crystal  method  remark  segregation energy from its most stable site in bulk Rh (negative if bound) [eV]
Cl diffusion along the Σ11 [1-10] symmetric tilt boundary with a (113) boundary plane in fcc Rh  GGA-PBEsol  the same calculation in r2SCAN missed its lab check  -0.79